La2Ni3AlSi4 in P-4m2 by r2SCAN meta-GGA → G 71.8 GPa, Young's modulus 180 GPa, Poisson ratio 0.26, calculated density 5.91 g/cc, bulk modulus B 123 GPa, universal anisotropy index A^U 0.36
Al<sub>3</sub>GaLa<sub>2</sub> in Fmmm, orthorhombic by r2SCAN meta-GGA → G 51.5 GPa, Young's modulus 123 GPa, Poisson ratio 0.19, calculated density 4.70 g/cc, bulk modulus B 64.2 GPa, universal anisotropy index A^U 0.24